Computed values

cubic Cr4NbTa in #216 by GGA-PBEsol => lowest optical phonon frequency at Γ (imaginary shown as negative) 162.7 cm⁻¹
LaCoP in I41md, +0.8% biaxial strain in the (001) plane by HSE => lowest optical phonon frequency at Γ (imaginary shown as negative) 77.70 cm⁻¹
rhombohedral BiIn2Te in #166 by HSE => lowest optical phonon frequency at Γ (imaginary shown as negative) 59.98 cm⁻¹
rhombohedral GaSb3Se4Te2 in #160 by rVV10 => lowest optical phonon frequency at Γ (imaginary shown as negative) -26.17 cm⁻¹